Calculated properties

r²SCAN+D3(BJ)-ATM gives the (010) monoclinic Li3TaO4 surface (space group C2/m) (slab thickness = 4.6 Å) a valence band maximum below the vacuum level of 5.99 eV.

HSE06 predicts that the (11-20) trigonal Li2TiN2 surface (space group P-3m1) (slab thickness = 4.6 Å) has a valence band maximum below the vacuum level of 4.30 eV.

SG4 predicts that the (010) orthorhombic ordered Mg0.2Zn0.8Se0.8Te0.2 surface (space group Imm2) (slab thickness = 4.1 Å) has a valence band maximum below the vacuum level of 5.38 eV.

r²SCAN gives the (11-20) hexagonal Sc2PBi surface (space group P63/mmc) (slab thickness = 5.7 Å) a valence band maximum below the vacuum level of 4.29 eV.

PBEsol gives the (010) monoclinic AgZnGaS3 surface (space group Cm) (slab thickness = 3.8 Å) a valence band maximum below the vacuum level of 5.80 eV.

LDA predicts that a two-dimensional (2D) nanosheet of triclinic ordered SnS1.5Se0.5 (space group P-1) (2L) has a valence band maximum below the vacuum level of 6.66 eV.

r²SCAN gives the (110) monoclinic Ta2SnO6 surface (space group C2/m) (slab thickness = 10.6 Å) a valence band maximum below the vacuum level of 7.33 eV.

PBEsol gives the (001) surface of InI2 (space group Pnna) (16.6 Å film) a valence band maximum below the vacuum level of 5.93 eV.

GAM predicts that the (010) monoclinic ordered Ga0.2Al0.8P0.2As0.8 surface (space group Cm) (slab thickness = 4.0 Å) has a valence band maximum below the vacuum level of 5.55 eV.

PBEsol gives the (110) surface of RaF2 (space group Fm-3m) (9.0 Å film) a valence band maximum below the vacuum level of 6.31 eV.

r²SCAN predicts that the (001) rock-salt PbPo surface (slab thickness = 6.6 Å) has a valence band maximum below the vacuum level of 4.51 eV.

PBEsol gives the (010) monoclinic ordered Cd0.8Zn0.2Se0.2Te0.8 surface (space group Cm) (slab thickness = 6.7 Å) a valence band maximum below the vacuum level of 5.32 eV.

r²SCAN predicts that the (001) orthorhombic ZnSi2O5 surface (space group Cmcm) (slab thickness = 14.6 Å) has a valence band maximum below the vacuum level of 7.63 eV.

HSE06 predicts that the (010) monoclinic B3NPAs surface (space group Cm) (slab thickness = 5.9 Å) has a valence band maximum below the vacuum level of 6.14 eV.

r²SCAN+SOC predicts that the (111) surface of Ra2Sn (space group Fm-3m) (19.6 Å film) has a valence band maximum below the vacuum level of 2.03 eV.

WC predicts that the (100) surface of Cd2Zn3S3Se2 (space group Imm2) (7.9 Å film) has a valence band maximum below the vacuum level of 5.76 eV.

HISS gives the (100) tetragonal Fr2AsOF5 surface (space group I4mm) (slab thickness = 12.7 Å) a valence band maximum below the vacuum level of 7.61 eV.

HISS predicts that the point defect Mn_Mg[0] in a sheet of Mg2MnCl6 (27 atoms per supercell) has a valence band maximum below the vacuum level of 8.61 eV.

HSE06 gives the (100) orthorhombic Ag2SnTe3 surface (space group Cmc21) (slab thickness = 13.5 Å) a valence band maximum below the vacuum level of 5.29 eV.

r²SCAN gives a two-dimensional (2D) nanosheet of UO2Cl a valence band maximum below the vacuum level of 6.27 eV.

PBEsol predicts that the (100) monoclinic Na5InS4 surface (space group P21/m) (slab thickness = 13.4 Å) has a valence band maximum below the vacuum level of 4.24 eV.

r²SCAN gives the (11-20) rhombohedral ordered Cd0.6Hg0.4Se surface (space group R3m) (slab thickness = 4.3 Å) a valence band maximum below the vacuum level of 5.78 eV.

HSE06+D3(BJ) predicts that a two-dimensional (2D) nanosheet of monoclinic AuI (space group C2/m) (number of layers: 1) has a valence band maximum below the vacuum level of 5.61 eV.

optB86b-vdW gives a (001)-oriented film of Na2TiO3 (thickness t ≈ 8 Å) a valence band maximum below the vacuum level of 5.15 eV.